DFT results

RbCuFeF6 (P1); r2SCAN meta-GGA; cell volume per atom: 15 Å³ per atom
Sr2CuAlO4 (P4/mmm); r2SCAN meta-GGA; formation energy per atom: -2.7 eV/atom